Simulation summary

| Compound | Space group | System | Method | Result |
|---|---|---|---|---|
| CoNi3Pt3 | Imm2, #44 | - | HSE06 hybrid DFT | electronic density of states near the Fermi level (within about 0.4 eV) 0.349 states/eV per atom; DOS spin polarization near EF -30.97 %; maximum spin magnetic moment on a single atom 2.375 μ_B |
| Al2O6PbZr(11-20) surface | P-3m1, #164 | d_slab = 3.4 Å | HSE06 hybrid DFT | average nearest-neighbor distance ⟨dNN⟩ 1.885 Å; distance between the top and bottom atomic planes of the slab 2.215 Å; shortest interatomic contact 1.727 Å |
| S3SbY(010) surface | P2_1/m, #11 | d_slab = 8.1 Å | DFT (PBEsol) | calculated smallest valence-to-conduction band gap at the same k-point 1.424 eV |
| K2PtSb2 | Cmcm, #63 | - | HSE06 hybrid DFT | calculated energy gap 1.10 eV |